First-principles data

We ran DFT-r2SCAN on monoclinic Sn3CO8 [C2, no. 5] and found that its mean electron mass is 0.34 electron masses.

When monoclinic LaScSi2O7 [C2, no. 5] (+2.4% (010) biaxial strain) is calculated with DFT-r2SCAN, the mean electron mass is 2.27 electron masses.

When hexagonal NaInGeS4 [P6_3, no. 173] (at 2 GPa) is calculated with DFT-PBE, the mean electron mass is 0.18 electron masses.

When monoclinic ordered Ge0.5Si0.5O2 [P2_1, no. 4] is calculated with DFT-r2SCAN, the mean electron mass is 0.58 electron masses.

When orthorhombic GeZr2O6 [Immm, no. 71] is calculated with DFT-PBE, the mean electron mass is 0.54 electron masses.

When orthorhombic Ba3Zr2SnO9 [Cmmm, no. 65] is calculated with DFT-r2SCAN (remark: doubtful), the mean electron mass is 0.92 electron masses.

We ran DFT-PBE on rhombohedral yttrium oxide fluoride [R-3m, no. 166] (+1.2% (0001) biaxial strain) and found that its mean electron mass is 1.34 electron masses.

In the lab, SiC (P63mc) shows an electron mass of 0.61 m_e (6H). When 6H-carborundum [P6_3mc, no. 186] is calculated with GFN1-xTB (tight binding), the mean electron mass is 0.61 electron masses.